Simulation summary

[hybrid DFT (HSE06)] Ag3AsSe4 (space group #215): mean density of states in a window of roughly ±0.4 eV centred on EF = 0.272 states/eV per atom
[vdW-DF3-opt2] Ni5SiAs (space group P4/mmm), Ge substituting for As, 1 in 4 (remark: doubtful: it includes the strain energy of another functional's geometry): energy of substitution = -0.2 eV
[DD-RSH-CAM] WO3 (space group P21/m): calculated band gap = 2.5 eV; vs measured: WO3 (P21/c): band gap 2.7 eV (n-type)
[PBE0] HgZn4S2Te3 (space group #8): calculated widest gap in the density of states around EF = 1.886 eV, calculated electronic gap between occupied and empty levels = 1.886 eV
[DFT (LDA)] RbKAu2 intermetallic (space group #38), (110) face, slab thickness = 10.0 Å (remark: doubtful: it includes the strain energy of another functional's geometry): specific surface energy = 0.3 J m-2
[DFT (r2SCAN)] CrRh2 intermetallic (space group #141), (001) face, slab thickness = 11.3 Å (remark: doubtful: it includes the strain energy of another functional's geometry): specific surface energy = 2.4 J m-2
[DFT (r2SCAN)] tI32-BaGe3, neutral nitrogen interstitial, supercell size: 32 atoms (remark: doubtful): mean density of states in a window of roughly ±0.4 eV centred on EF = 0.326 states/eV per atom
[DFT-PBEsol] Rb2HgGeSe4(100) slab (space group #82), slab thickness = 11.6 Å: electron affinity = 3.9 eV
[DFT (r2SCAN)] Mg4Ag3Sn (space group R-3m): calculated band gap = 0.0 eV
[DFT (r2SCAN)] HfPt6Al intermetallic (space group #123): unit cell dimension a = 3.961 Å, lattice constant c = 7.858 Å, density = 18.54 g/cm3, mean nearest-neighbor separation = 2.771 Å, average distance between Al and its 12 nearest neighbours = 2.774 Å
[HISS] CaLaSe2 (space group I41/amd), (001) surface, 8.9 Å film (remark: doubtful): E_vac − EF = 2.1 eV
[hybrid DFT (HSE06)] barium lanthanum ruthenium oxide Ba2LaRuO6 (space group #2), yttrium atom occupying a barium lattice site, on 1 of 6 sublattice sites (remark: not the ground state): calculated electronic gap between occupied and empty levels = 0.708 eV, net spin magnetic moment per cell = 8 μB